Calculated properties

We ran PET-OMAD-S (machine-learned potential) on Zr substituting for Ti in TiNb2 (space group I4/mmm) (1 in 9) and found that its ΔE_sub is 0.11 eV.
We ran HSE06 on a Sb-for-Bi substitution (Sb_Bi) in CoBiAsO₅ (space group P1̄) (1/4 substitution) and found that its ΔE_sub is -0.09 eV.
We ran r2SCAN+D3(BJ)-ATM on a B-for-Al substitution (B_Al) (site 2 of 3) in InAl₅N₄As₂ (space group R3) (1/10 substitution) and found that its ΔE_sub is 3.22 eV.
When a La-for-Ba substitution (La_Ba) (14-fold site) in Ba₅Au₂Bi (space group Fmmm) (1/20 substitution) is calculated with r2SCAN (remark: doubtful: it includes the strain energy of another functional's geometry), the ΔE_sub is 0.29 eV.
We ran PBEsol on a Be-for-Si substitution (Be_Si) in cubic monocalcium silicate perovskite (space group Pm3̄m) (1/7 substitution) and found that its ΔE_sub is 4.48 eV.
We ran HSE06 on In substituting for Ga in Ga2Al2AsSb3 (space group P-4m2) (1 in 8) (remark: doubtful: it includes the strain energy of another functional's geometry) and found that its ΔE_sub is 0.11 eV.
When a Te-for-Lu substitution (Te_Lu) in M-type lutetium orthotantalate (space group C2/c) (1/4 substitution) is calculated with r2SCAN, the ΔE_sub is 10.58 eV.
When a Cr-for-Cd substitution (Cr_Cd) in B1 cadmium monosulfide (1/27 substitution) is calculated with MACE-MPA-0 (machine-learned potential), the ΔE_sub is 0.02 eV.
When Lu substituting for V (5-fold site) in V2O5 (space group P-1) (1 in 8) is calculated with rVV10 (remark: doubtful), the ΔE_sub is 1.21 eV.
We ran PBEsol on a N-for-O substitution (N_O) (site 4 of 8) in Mg₃Cd₂Zn₃O₈ (space group Cm) (1/16 substitution) and found that its ΔE_sub is 5.59 eV.
We ran vdW-DF on a Sb-for-S substitution (Sb_S) (site 3 of 3) in Hg₅ZnS₃Se₃ (space group P3m1) (1/9 substitution) (remark: doubtful: it includes the strain energy of another functional's geometry) and found that its ΔE_sub is 2.17 eV.
When a Hg-for-Zn substitution (Hg_Zn) (next to 8 Zn) in YScZn₆ (space group P4/mmm) (1/24 substitution) is calculated with PET-MAD-S 1.6 (machine-learned potential), the ΔE_sub is 0.27 eV.
When a Li-for-Ir substitution (Li_Ir) in IrSn (space group P3̄m1) (1/18 substitution) is calculated with HSE06, the ΔE_sub is -0.09 eV.
When a Zr-for-Hf substitution (Zr_Hf) in SrHfPt (space group P4/nmm) (1/8 substitution) is calculated with HSE06, the ΔE_sub is 0.01 eV.
When a Br-for-Ge substitution (Br_Ge) (4-fold site) in Al₆Ge₅ (space group R3̄c) (1/20 substitution) is calculated with PET-OMAD-S (machine-learned potential), the ΔE_sub is -0.01 eV.
We ran LDA on a Mn-for-Ru substitution (Mn_Ru) in RuSn₂ (space group I4/mcm) (1/8 substitution) (remark: doubtful: it includes the strain energy of another functional's geometry) and found that its ΔE_sub is 0.81 eV.
We ran r2SCAN on a Be-for-C substitution (Be_C) in Ag₂CO₃ (disilver carbonate) (space group P2₁/m) (1/6 substitution) (remark: doubtful) and found that its ΔE_sub is -0.09 eV.
When a Sn-for-Mg substitution (Sn_Mg) in MgYPd₂ (space group P4/mmm) (1/8 substitution) is calculated with HSE06 (remark: doubtful: it includes the strain energy of another functional's geometry), the ΔE_sub is 0.06 eV.
We ran HSE06 on a Mg-for-Sc substitution (Mg_Sc) in Sc₄Rh₇Ge₆ (space group Im3̄m) (1/8 substitution) and found that its ΔE_sub is 1.53 eV.
We ran HSE06 on a Pt-for-Ge substitution (Pt_Ge) in ZnGeO₃ (zinc metagermanate) (space group Pnma) (1/8 substitution) and found that its ΔE_sub is 3.71 eV.
We ran PBEsol on a Cd-for-Sn substitution (Cd_Sn) in La₂Ga₂Sn (space group P4/mbm) (1/6 substitution) and found that its ΔE_sub is 0.75 eV.
We ran LDA on a Pd-for-Pt substitution (Pd_Pt) in Mg₄IrPtAl₂ (space group P6̄m2) (1/4 substitution) (remark: doubtful: it includes the strain energy of another functional's geometry) and found that its ΔE_sub is 0.84 eV.
When Na substituting for Ti in Ti2AlN (space group P63/mmc) (1 in 16) is calculated with PET-OMAD-S (machine-learned potential), the ΔE_sub is 3.30 eV.
When Na substituting for Sb (5-fold site) in Sb2AsS2 (space group C2/m) (1 in 12) is calculated with MACE-MPA-0 (machine-learned potential) (remark: doubtful: it includes the strain energy of another functional's geometry), the ΔE_sub is -1.43 eV.
We ran r2SCAN on Hf substituting for Sc (next to 10 In and 2 Sc) in Sc3In7 (space group P-1) (1 in 9) and found that its ΔE_sub is 0.74 eV.
We ran PBEsol on a Zn-for-In substitution (Zn_In) in Hf₃Rh₂In₃ (space group P31m) (1/18 substitution) and found that its ΔE_sub is 0.28 eV.
We ran rev-vdW-DF2 on Bi substituting for Se (site 1 of 2) in Pb7S2Se3Te2 (space group P-1) (1 in 6) (remark: doubtful: it includes the strain energy of another functional's geometry) and found that its ΔE_sub is 2.15 eV.
We ran BEEF-vdW on a Bi-for-Ge substitution (Bi_Ge) in Ti₂PtNiGe₂ (space group P4̄m2) (1/8 substitution) (remark: doubtful: it includes the strain energy of another functional's geometry) and found that its ΔE_sub is 1.70 eV.
We ran r2SCAN on a Li-for-Mg substitution (Li_Mg) in Mg₃Ir₂CuIn₃ (space group P6̄2m) (1/9 substitution) and found that its ΔE_sub is 0.24 eV.
When a Se-for-S substitution (Se_S) (site 2 of 4) in wurtz-kesterite Ag₂ZnSiS₄ (1/16 substitution) is calculated with r2SCAN+D3(BJ), the ΔE_sub is 0.46 eV.
When a S-for-As substitution (S_As) (site 3 of 4) in In₂Al₅P₃As₄ (space group R3m) (1/12 substitution) is calculated with r2SCAN, the ΔE_sub is 0.55 eV.
We ran r2SCAN+SOC on a Pt-for-Pd substitution (Pt_Pd) (site 3 of 3) in Pd₅Sn (space group C2/m) (1/30 substitution) (remark: doubtful: it includes the strain energy of another functional's geometry) and found that its ΔE_sub is 0.17 eV.